First-principles data

Ga2InB2As5 in Imm2, No. 44 by DFT-r2SCAN → E_f -0.13 eV/atom
LaHCl2 in R3m by optB88-vdW → E_f -2.06 eV/atom
Ge2As2O in Cmc21 by DFT-PBEsol (remark: doubtful: two programs disagree under PBEsol) → E_f -0.36 eV/atom
AgAs2F12 in P-1, No. 2 by rVV10 → E_f -1.91 eV/atom
CdAg in P4/nmm by vdW-DF3-opt1 → E_f -0.03 eV/atom [experiment: Ag0.5Cd0.5 (alloy, Pm-3m): formation enthalpy -7.74 kJ/mol (304 K, liquid tin solution calorimetry)]
Mg2GeO4 in Fd-3m by DFT-HSE06 (remark: doubtful: it includes the strain energy of another functional's geometry) → E_f -2.47 eV/atom
HgCd2MgTe4 in Pm, No. 6 by vdW-DF2 (remark: doubtful: it includes the strain energy of another functional's geometry) → E_f -0.45 eV/atom
HfV2SSe5 in P3m1 by r2SCAN+D3(BJ) → E_f -1.09 eV/atom
Tl2BaS2Se2 in Cccm, No. 66 by DFT-PBEsol → E_f -0.75 eV/atom
ZnLuIn in P-62m, No. 189 by rMS-RPBEl → E_f -0.41 eV/atom
SnAl2GaCo4 in Pmmm, No. 47 by DFT-r2SCAN → E_f -0.23 eV/atom
In2RuHf3 in P4/mmm, No. 123 by DFT-PBEsol → E_f -0.35 eV/atom
V3TaC4 in Pm-3m, No. 221 by RPA@r2SCAN (remark: doubtful: it includes the strain energy of another functional's geometry) → E_f -0.50 eV/atom
calcium thioaluminate (CaAl2S4) in I422, No. 97 by PET-OMAD-S (machine-learned potential) → E_f -1.40 eV/atom
CoSr3O6 in C2/m, No. 12 by DFT-HSE06 → E_f -1.77 eV/atom
Y5Pb2O12 in C2/m by WC (remark: doubtful: it includes the strain energy of another functional's geometry) → E_f -2.61 eV/atom
AgSc5S8 in F-43m, No. 216 by PET-OMAD-S+D3(BJ) (machine-learned potential) → E_f -1.84 eV/atom
Nb2TiMo in Fm-3m by SevenNet-0 (machine-learned potential) → E_f -0.14 eV/atom
W2SnS3Se3 in Cm by rVV10 → E_f -0.38 eV/atom
InK3Cl6 in R-3, No. 148 by vdW-DF3-opt1 → E_f -1.85 eV/atom
Cs2Ag2ZrS3Se in P1 by MACE-MPA-0 (machine-learned potential) → E_f -1.04 eV/atom
Pb2SrBa3S8 in C2, No. 5 by PET-OMat-S (machine-learned potential) → E_f -1.25 eV/atom
Ag2MgGeS4 in I-4, No. 82 by PBEsol+D3(BJ) → E_f -0.59 eV/atom
Ta2NbSb in Ama2 by DFT-HSE06 (remark: doubtful: it includes the strain energy of another functional's geometry) → E_f -0.31 eV/atom